Simulation summary

| Crystal | Space group | Case | Method | ΔV/V0 [%] |
|---|---|---|---|---|
| SbGaSeTe2 | R3m | at 4 GPa | r²SCAN+D3(BJ) | -9.117 |
| Ge5Si5C4 | R3m | at 2 GPa | r²SCAN | -1.912 |